- Tl-doped 3C-SiC (F-43m, 7.6×10²⁰ cm⁻³, 1.56% of C sites substituted), periodically doped with neutral impurities, r2SCAN cell parameters from before doping, excluding SOC: r2SCAN (remark: not checked against measurements; its carriers are neither clearly free nor bound) dopant scattering potential for electrons (rms matrix element times cell volume, between states 1.44 Å⁻¹ apart and 0.00 eV from the band edge) 130 eV Å³
- cubic diamond (Fd-3m) with 1.56% substitution of C by Sn (dopant density 2.8×10²¹ cm⁻³), periodically doped with neutral impurities, r2SCAN cell parameters from before doping, excluding SOC: r2SCAN (remark: not checked against measurements) dopant scattering potential for electrons (rms matrix element times cell volume, between states 0.88 Å⁻¹ apart and 0.00 eV from the band edge) 23 eV Å³
- Ia-3 In2O3 with 9.5×10²⁰ Re atoms/cm³ occupying 3.12% of the In positions, ordered array of neutral impurities, 6 nearest-neighbor O, pure host's r2SCAN lattice, local symmetry -3, spin-orbit coupling neglected: LAK on r2SCAN geometries (remark: not checked against measurements) dopant scattering potential for electrons (rms matrix element times cell volume, between states 0.62 Å⁻¹ apart and 1.21 eV from the band edge) 25 eV Å³
- β-Ga2O3 (C2/m) with 4.17% V occupancy of the Ga sublattice (N_V = 1.6×10²¹ cm⁻³), periodically repeated neutral dopants, site with 6 O neighbors and point symmetry m, r2SCAN lattice constants of the pristine host, no SOC: HSE06 on r2SCAN geometries (remark: not checked against measurements) dopant scattering potential for electrons (rms matrix element times cell volume, between states 0.67 Å⁻¹ apart and 1.21 eV from the band edge) 55 eV Å³
- rhombohedral (R3m) InGaZnO4 in which 1.56% of the O is replaced by Br ([Br] = 7.7×10²⁰ cm⁻³), Ga and Zn each in their own layers, supercell of neutral dopants, dopant site with 1 Ga and 3 Zn nearest neighbors, lattice constants from undoped r2SCAN, SOC not included: LAK on r2SCAN geometries (remark: not checked against measurements) dopant scattering potential for electrons (rms matrix element times cell volume, between states 0.60 Å⁻¹ apart and 1.09 eV from the band edge) 5 eV Å³
- GaN (P63mc) with Hf on 6.25% of the Ga sites (2.7×10²¹ cm⁻³), periodic array of neutral dopants, at the undoped r2SCAN lattice, no spin-orbit coupling: LAK on r2SCAN geometries (remark: not checked against measurements) dopant scattering potential for electrons (rms matrix element times cell volume, between states 0.61 Å⁻¹ apart and 1.21 eV from the band edge) 30 eV Å³
- cubic SrTiO3 (Pm-3m) doped with Cl on 2.08% of the O sites (1.0×10²¹ cm⁻³), periodically doped with neutral impurities, r2SCAN cell parameters from before doping, excluding SOC: TASK on r2SCAN geometries (remark: not checked against measurements; forms that distort the whole host were lower) dopant scattering potential for electrons (rms matrix element times cell volume, between states 0.80 Å⁻¹ apart and 0.09 eV from the band edge) 9 eV Å³
- ZnO:Ti (P6₃mc) with [Ti] = 5.9×10²⁰ cm⁻³ (1.39% of Zn sites), periodically doped with neutral impurities, r2SCAN cell parameters from before doping, excluding SOC: LAK on r2SCAN geometries (remark: not checked against measurements) dopant scattering potential for electrons (rms matrix element times cell volume, between states 0.40 Å⁻¹ apart and 0.54 eV from the band edge) 59 eV Å³
- Ia-3 In2O3 with 4.8×10²⁰ Mo atoms/cm³ occupying 1.56% of the In positions, ordered array of neutral impurities, 6 nearest-neighbor O, pure host's r2SCAN lattice, local symmetry -3, spin-orbit coupling neglected: r2SCAN (remark: not checked against measurements; another form is close in energy, and other methods may prefer it; dopant states pin the Fermi level, so the carrier count is an estimate) dopant scattering potential for electrons (rms matrix element times cell volume, between states 0.54 Å⁻¹ apart and 0.99 eV from the band edge) 50 eV Å³
- O-doped 2H-MoSe2 (P63/mmc, 6.25% of Se sites substituted, 2.0×10²¹ cm⁻³), layered bulk, neutral dopants in a periodic supercell, undoped r2SCAN+rVV10 lattice parameters, without SOC: HSE06 on r2SCAN+rVV10 geometries (remark: not checked against measurements) dopant scattering potential for electrons (rms matrix element times cell volume, between states 1.10 Å⁻¹ apart and 0.03 eV from the band edge) 30 eV Å³
- tellurium-doped 2H-MoS2 (P63/mmc) at a doping level of 3.7×10²⁰ atoms/cm³ (1% S-site substitution), layered bulk, neutral dopants in a periodic supercell, undoped r2SCAN+rVV10 lattice parameters, without SOC: LAK on r2SCAN+rVV10 geometries (remark: not checked against measurements) dopant scattering potential for electrons (rms matrix element times cell volume, between states 0.79 Å⁻¹ apart and 0.01 eV from the band edge) 3 eV Å³
- Si-doped MgZnO2 (Pmc2₁), 6.25% Si_Mg, 1.3×10²¹ cm⁻³, ordered alloy, periodically repeated neutral dopants, lattice constants fixed at the undoped r2SCAN values, no SOC: r2SCAN (remark: not checked against measurements) dopant scattering potential for electrons (rms matrix element times cell volume, between states 0.74 Å⁻¹ apart and 1.26 eV from the band edge) 48 eV Å³
- Ia-3 In2O3 with 4.8×10²⁰ S atoms/cm³ occupying 1.04% of the O positions, periodically doped with neutral impurities, r2SCAN cell parameters from before doping, excluding SOC: TASK on r2SCAN geometries (remark: not checked against measurements) dopant scattering potential for electrons (rms matrix element times cell volume, between states 0.54 Å⁻¹ apart and 0.99 eV from the band edge) 21 eV Å³
- Ta-doped InGaZnO4 (R3m, 11.1% of Ga sites substituted, 1.4×10²¹ cm⁻³), non-SOC calculation, crystal with distinct Ga and Zn layers, ordered array of charge-neutral dopants, local symmetry Cs, undoped lattice constants from r2SCAN: TASK on r2SCAN geometries (remark: not checked against measurements; another form is close in energy, and other methods may prefer it) dopant scattering potential for electrons (rms matrix element times cell volume, between states 0.73 Å⁻¹ apart and 1.51 eV from the band edge) 63 eV Å³
- V-doped 3C-SiC (F-43m) with 6.25% of the Si sites substituted (3.0×10²¹ cm⁻³), periodic dopant array, charge state q = 0, cell fixed to the undoped r2SCAN lattice, local symmetry -42m, no SOC: TASK on r2SCAN geometries (remark: not checked against measurements; another form is close in energy, and other methods may prefer it) dopant scattering potential for electrons (rms matrix element times cell volume, between states 1.44 Å⁻¹ apart and 0.00 eV from the band edge) 4 eV Å³
- InAs (F-43m) with Y on 3.12% of the In sites (5.6×10²⁰ cm⁻³), periodic array of neutral dopants, at the undoped r2SCAN+rVV10 lattice, no spin-orbit coupling: LAK on r2SCAN geometries (remark: not checked against measurements) dopant scattering potential for electrons (rms matrix element times cell volume, between states 0.90 Å⁻¹ apart and 1.27 eV from the band edge) 110 eV Å³